With r²SCAN+rVV10, we obtain for a single Mo adatom on α-cristobalite SiO2(101) with 4.9 NH2 per nm² (unreacted with the surface) (remark: this method missed its lab check; the surface is metastable, as it has a lower form) an E_b = E_slab + E_atom − E_slab+atom of 0.53 eV.